## NbP [No. 62]
GGA-PBEsol results
formation energy: -0.85 eV/atom

## Ga2SiSe [I-42d]
PBEsol+D3 results
formation energy: -0.22 eV/atom

## Mo₃Se₇TeTi [No. 156]
SevenNet-l3i5 (machine-learned potential) results
remark: doubtful: it includes the strain energy of another functional's geometry
formation energy: -0.71 eV/atom

## Ge₆SSeTe₄ [No. 8]
GGA-PBEsol results
formation energy: -0.03 eV/atom

## CoFeNi₁₄ [No. 38]
MACE-MPA-0 (machine-learned potential) results
formation energy: -0.01 eV/atom

## AgCo₂Sn₄ [No. 166]
MS1 results
remark: doubtful: it includes the strain energy of another functional's geometry
formation energy: -0.08 eV/atom

## GeNiRu₂Si₂ [No. 123]
GGA-PBEsol results
formation energy: -0.46 eV/atom

## Hf₃S₂Se₆Zr [No. 156]
SOGGA11 results
remark: doubtful: it includes the strain energy of another functional's geometry
formation energy: -1.44 eV/atom

## Ca₂F₂Te [No. 164]
HSE results
formation energy: -3.06 eV/atom

## Fe3GeTe2 [P63/mmc]
optB88-vdW results
remark: doubtful: it includes the strain energy of another functional's geometry
formation energy: -0.10 eV/atom

## AgBiCa [No. 186]
r2SCAN+SOC results
formation energy: -0.63 eV/atom

## Pb2CdZnSe4 [Pm]
BLYP results
remark: doubtful: it includes the strain energy of another functional's geometry
formation energy: -0.58 eV/atom

## Pd2S3 [R-3m]
rVV10 results
formation energy: -0.27 eV/atom

## Au₄CoCu₅ [No. 156]
PET-OMat-S (machine-learned potential) results
formation energy: 0.12 eV/atom

## NbPt2Se5Te [P3m1]
HSE results
remark: doubtful: it includes the strain energy of another functional's geometry
formation energy: -0.51 eV/atom

## Ba2Pd4Zn3Ga [P-4m2]
GGA-PBEsol results
formation energy: -0.52 eV/atom

## ordered In₀.₂₅Ga₀.₇₅P [No. 115]
GGA-PBEsol results
formation energy: -0.34 eV/atom

## AlC₂SiTi₄ [No. 187]
LAK results
formation energy: -0.77 eV/atom

## Al₂Ta [No. 181]
PET-MAD-S 1.6 (machine-learned potential) results
formation energy: -0.12 eV/atom

## Ti6CoZn [I4/mmm]
HSE results
remark: doubtful: it includes the strain energy of another functional's geometry
formation energy: -0.13 eV/atom

## Mo3W5 [Im-3m]
GGA-PBEsol results
formation energy: 0.00 eV/atom

## N₃TiVZr [No. 164], P-3m1 order with 0% unlike pairs
SevenNet-0 (machine-learned potential) results
formation energy: -1.43 eV/atom

## Al₂Ti [No. 141]
SevenNet-l3i5 (machine-learned potential) results
formation energy: -0.47 eV/atom

## In₄SnTe₇ [No. 164]
LDA results
remark: doubtful: it includes the strain energy of another functional's geometry
formation energy: -0.23 eV/atom